{"compound": "BaCu3O4", "space_group": "P4/mmm", "system": "double counting: following, kelvin: 600", "method": "PBEsol+DMFT at 600 K", "minimum of the magnetic-ion character at the VBM and at the CBM (DMFT, 0 if gapless or if the gap is set by a wide band) [%]": 74}
{"compound": "MoSeF7", "space_group": "P-3m1", "method": "r2SCAN+U+rVV10", "remark": "the magnetic order is undecided", "site magnetic moment (max.) [μ_B]": 0.11, "magnetization [T]": 0.01, "magnitude of the spin polarisation P at the Fermi energy [%]": 60}
{"compound": "GaLiSe4Si", "space_group": "I-4", "method": "HSEsol", "formation enthalpy [eV atom⁻¹]": -0.81}
{"compound": "Y2MoN3", "space_group": "P-1", "method": "r2SCAN", "net magnetization [Bohr magnetons per atom]": 0.00}
{"compound": "Ba2SnGeO6", "space_group": "P21/c", "method": "r2SCAN", "D_calc [g/cm³]": 5.80, "cohesive energy of the solid [eV atom⁻¹]": 5.27}
{"compound": "MoNb2O6", "space_group": "P-1", "method": "r2SCAN", "D_calc [g/cm³]": 6.38, "ΔE vs. competing phases [meV/atom]": 119, "cohesive energy of the solid [eV atom⁻¹]": 6.43}
{"compound": "RaCdO2", "space_group": "I4/mcm", "method": "r2SCAN", "shear modulus G [GPa]": 33, "tensile modulus [GPa]": 86}
{"compound": "Sc3RhB2", "space_group": "Pmmm", "method": "r2SCAN", "D_calc [g/cm³]": 4.88, "ΔE vs. competing phases [meV/atom]": 48, "cohesive energy of the solid [eV atom⁻¹]": 5.76, "DOS(E_F) [per eV per atom]": 0.44}
{"compound": "FeMnPd2", "space_group": "P4/mmm", "system": "(101) face", "method": "r2SCAN", "workfunction [eV]": 4.24}
{"compound": "Heusler Co2MnSb", "space_group": "Fm-3m", "system": "(110) surface", "method": "r2SCAN", "workfunction [eV]": 4.36}
{"compound": "Ga2Se5Ta", "space_group": "P1", "method": "r2SCAN+rVV10", "formation enthalpy [eV atom⁻¹]": -0.76}
{"compound": "BMo3N5", "space_group": "P-3", "method": "r2SCAN", "formation enthalpy [eV atom⁻¹]": -0.64}
{"compound": "MgSeSn", "space_group": "Imm2", "method": "r2SCAN+rVV10", "formation enthalpy [eV atom⁻¹]": -0.92}
{"compound": "Fe4N4Na", "space_group": "I4/m", "system": "(130) face", "method": "r2SCAN", "workfunction [eV]": 4.07}
{"compound": "MnN2Sr", "space_group": "P4/nmm", "method": "r2SCAN", "D_calc [g/cm³]": 5.31, "cohesive energy of the solid [eV atom⁻¹]": 4.41, "DOS(E_F) [per eV per atom]": 0.208}
{"compound": "Al2OTi3", "space_group": "P4132", "method": "r2SCAN", "incompressibility [GPa]": 158}
{"compound": "PtSe", "space_group": "P42/mmc", "system": "(110) face", "method": "r2SCAN", "specific surface energy [J/m²]": 0.85}
{"compound": "HfInPo", "space_group": "P-3m1", "method": "r2SCAN+rVV10", "net magnetization [Bohr magnetons per atom]": 0.00}
{"compound": "InOsRe2Ta2", "space_group": "P-3m1", "method": "r2SCAN", "incompressibility [GPa]": 269}
{"compound": "MnO5RuSr", "space_group": "C2", "system": "(10-1) face", "method": "r2SCAN", "specific surface energy [J/m²]": 0.60}
{"compound": "titanium nitride (TiN)", "space_group": "F-43m", "method": "r2SCAN", "D_calc [g/cm³]": 4.29, "ΔE vs. competing phases [meV/atom]": 311, "cohesive energy of the solid [eV atom⁻¹]": 6.37, "DOS(E_F) [per eV per atom]": 0.39, "experiment": "TiN (NaCl type, Fm-3m): cohesive energy 6.6 eV per atom; TiN (cubic, Fm-3m): density 5.44 g/cm³ (theoretical (X-ray) density)"}
{"compound": "Al23As23BNSn12", "space_group": "P3", "system": "spin polarisation off", "method": "r2SCAN+rVV10", "volume per atom [Å3/atom]": 24.5}
{"compound": "O4SrTa3", "space_group": "Amm2", "method": "r2SCAN", "volume per atom [Å3/atom]": 14.2}
{"compound": "SrZnAl2S5", "space_group": "Pna21", "method": "r2SCAN", "formation enthalpy [eV atom⁻¹]": -1.44}
{"compound": "N6Ti2WZr", "space_group": "Pmm2", "method": "r2SCAN", "formation enthalpy [eV atom⁻¹]": -1.07}
{"compound": "Ni2Pt3", "space_group": "Immm", "system": "double counting: fixed, bands: pbesol, kelvin: 600", "method": "PBEsol+DMFT at 600 K with a fixed double counting, paramagnetic", "E_g (DMFT, paramagnetic) [eV]": 0.0, "ratio of the DMFT effective mass to the band mass": 1.48, "DMFT electronic specific heat coefficient per formula unit [mJ/(mol K²)]": 37.5, "maximum single-axis long-lived local moment of the paramagnetic phase from DMFT [μ_B]": 0.35, "largest unscreened (instantaneous) local moment along one axis within DMFT [μ_B]": 1.07}
{"compound": "Ga5Sb3Sr", "space_group": "P-43m", "method": "r2SCAN+rVV10", "D_calc [g/cm³]": 5.21, "ΔE vs. competing phases [meV/atom]": 181, "cohesive energy of the solid [eV atom⁻¹]": 3.04, "DOS(E_F) [per eV per atom]": 0.00}
{"compound": "N4SiSn2", "space_group": "Fd-3m", "method": "r2SCAN+rVV10", "net magnetization [Bohr magnetons per atom]": 0.00}
{"compound": "NiAu4S3", "space_group": "P2", "method": "r2SCAN+rVV10", "formation enthalpy [eV atom⁻¹]": -0.03}
{"compound": "BaI4Pt", "space_group": "I4/mcm", "method": "HSE06", "calculated bandgap [eV]": 1.96}
{"compound": "Fe5GaMn2N8", "space_group": "I4/mmm", "system": "(103) face", "method": "r2SCAN", "specific surface energy [J/m²]": 1.61}
{"compound": "Mg2SiO4", "space_group": "Fd-3m", "method": "diffusion Monte Carlo on cohesion (with LDA's fixed nodes, against r2SCAN+rVV10)", "cohesive energy correction ΔE_coh from diffusion quantum Monte Carlo [eV atom⁻¹]": -0.18}